{"compound": "H-covered Si(100)-p(2×1) with all dimers doubly occupied (one H per dimer Si)", "system": "surface Si atom (bonded to H and 2 Si, and to S of the adsorbate; 0.1 Å above the adsorbate-free surface's top heavy atom) beside reacted SO2 (inserted into a surface Si-Si bond), coverage = 0.85/nm2", "method": "r2SCAN+rVV10", "remark": "other products may be lower", "length of the Si–H bond [Å]": 1.49, "lower end of the Si–Si bond-length range [Å]": 2.34, "longest Si–Si bond length [Å]": 2.35, "length of the Si-S bond to the adsorbed species [Å]": 2.29}